We ran HISS on a F atom occupying an O lattice site in Rb₂HgO₂ (space group I4/mmm, tetragonal) (site fraction 1/18) and found that its calculated max. energy gap near EF is 2.961 eV, its calculated E_gap (HOMO-LUMO) is 2.961 eV, its M_tot per cell is 1 μB and its max. atomic spin moment ms is 0.573 μB. We ran PBEsol on Zn substituting for Ir in L10 VIr (space group P4/mmm) (1 in 16) and found that its substitutional energy is 0.74 eV. We ran r²SCAN on a Ge atom occupying an Al lattice site in Y₃Zn₉Al₂ (space group C2/m, monoclinic) (site fraction 1/4) and found that its substitutional energy is 0.13 eV. We ran PBEsol+DMFT on TaNbN (space group P-3m1, trigonal) and found that its maximum dynamically screened moment of a d shell in the paramagnetic state is 0.054 μB and its maximum short-time (τ = 0) d-shell moment is 1.677 μB.